Computed values

Q: What does ωB97M-V//ωB97X-D3(BJ) give for the HfCl4···SiH3NHSiH3 reactant complex leading to Hf(N(SiH3)2)Cl3 and HCl in the gas phase (singlet; second reactant: a molecular model of an imide bridge; surface modeled: silicon nitride) (remark: not checked against measurements)?
A: The enthalpy at 298 K relative to the separated reactants is -64.2 kJ/mol.

Task: estimate the ωB97M-V//ωB97X-D3(BJ) result for the reactant complex of the gas-phase protolysis MoO2Br2 + HCOOH → MoO2(HCOO)Br + HBr (singlet) (remark: not checked against measurements).
Answer: enthalpy at 298 K relative to the separated reactants -45.5 kJ/mol